- Sc4Ru2PdIn (space group R-3m): r²SCAN average interband contribution to Im(ε) in the 800–2500 nm range 44